DFT-r2SCAN run on Mg5Au6Zn [Immm] finished: imaginary dielectric function ε2 (interband only) at 0.5 eV = 63, imaginary dielectric function ε2 (interband only) at 0.75 eV = 25, imaginary dielectric function ε2 (interband only) at 1 eV = 20, imaginary dielectric function ε2 (interband only) at 1.25 eV = 22, imaginary dielectric function ε2 (interband only) at 1.5 eV = 31, imaginary dielectric function ε2 (interband only) at 2 eV = 15
DFT-r2SCAN run on orthorhombic Ti₃MoGa₂ [Cmmm, #65] (remark: metallic, and in good metals electrons carry most of the heat) finished: B/G ratio = 2.04, speed of sound (longitudinal) = 6.05 km/s, shear wave velocity = 3.30 km/s, average sound velocity = 3.68 km/s, characteristic Debye temperature Θ = 438 K, minimum lattice thermal conductivity = 1.1 W/mK
DFT-r2SCAN run on rhombohedral La₄Mg₃Sn [R3̄m, #166] finished: DOS(EF) (with SOC) = 1.02 per eV per atom
r²SCAN+U run on monoclinic La₂ZnNiO₆ [C2/m, #12] finished: DOS effective mass md* of the conduction band = 0.97 mₑ, conduction band effective density of states Nc at 300 K = 2.4e+19 cm^-3, splitting between the lowest and second-lowest conduction bands = 1.45 eV, effective mass (holes) = 1.3 mₑ, effective hole mass for density of states calculations = 3.8 mₑ, effective valence band density of states (300 K) = 1.8e+20 cm^-3
DFT-HSE06 run on trigonal AcCrUO₆ [P3̄1c, #163] finished: calculated smallest valence-to-conduction band separation at the same k-point = 3.16 eV, calculated electronic band gap Eg with SOC included = 2.93 eV
r²SCAN+U run on triclinic NaLi₂Mn(CO₃)(PO₄) [P1̄, #2] finished: VB1–VB2 splitting in the spin channel of the VBM = 0.01 eV
r²SCAN+rVV10 run on Sb2F13 [P-1] finished: F–F nearest-neighbor distance = 1.38 angstrom, closest Sb–F contact distance = 1.86 angstrom
DFT-r2SCAN run on monoclinic Co₃Ir₅ [C2/c, #15] finished: DOS(EF) (with SOC) = 0.94 per eV per atom, cohesive energy per atom with spin-orbit coupling (SOC) = 5.69 eV/atom
DFT-r2SCAN run on tetragonal Y₂RuIn [P4/mmm, #123] finished: electron occupation of the 5p subshell per indium atom = 2.2, barycentre of the filled part of the In 5p band referenced to the Fermi energy = -2.01 eV
DFT-r2SCAN run on hexagonal Y₅NiPb₃ [P6₃/mcm, #193] finished: bare intraband plasma frequency ħω_p = 2.11 eV, lowest bare plasma energy over all polarisations = 1.63 eV, lowest-energy plasmon = 13.44 eV, solar-weighted absorptance of an optically thick sample = 49 %, daylight transmittance of a 10 nm film = 27 %, spectral extent of optical hyperbolicity = 0.00 eV
DFT-r2SCAN run on IrPt5 [Cmmm] finished: average interband dielectric loss factor ε″ over the 800–2500 nm band = 67
DFT-r2SCAN run on monoclinic Sc₃CoGe₃ [C2/m, #12] finished: mean Bader charge on scandium atoms = 1.51 e, mean Bader charge on cobalt atoms = -0.56 e, mean Bader charge on germanium atoms = -1.32 e
DFT-r2SCAN run on tetragonal Y₂Pt₃InAl₄ [P4̄m2, #115] (remark: metallic, and in good metals electrons carry most of the heat) finished: B/G ratio = 3.54, speed of sound (longitudinal) = 4.42 km/s, shear wave velocity = 2.00 km/s, average sound velocity = 2.26 km/s, characteristic Debye temperature Θ = 251 K, minimum lattice thermal conductivity = 0.66 W/mK
DFT-r2SCAN run on tetragonal Ni₂Pd₉Pt [P4/mmm, #123] finished: magnetic moment = 0.47 μ_B/atom
DFT-r2SCAN run on orthorhombic VCo₂Pt₆ [Fmmm, #69] finished: Co NQCC (absolute value) = 45.2 MHz, maximum cobalt nuclear quadrupole resonance (NQR) frequency = 9.69 MHz
DFT-r2SCAN run on La2Mn3FeGe4 [P-4m2] finished: electron occupation of the 3d subshell per iron atom = 6.7, barycentre of the filled part of the Fe 3d band referenced to the Fermi energy = -2.44 eV, electron occupation of the 4s subshell per germanium atom = 1.4, barycentre of the filled part of the Ge 4s band referenced to the Fermi energy = -9.01 eV, electron occupation of the 4p subshell per germanium atom = 3.2, barycentre of the filled part of the Ge 4p band referenced to the Fermi energy = -2.93 eV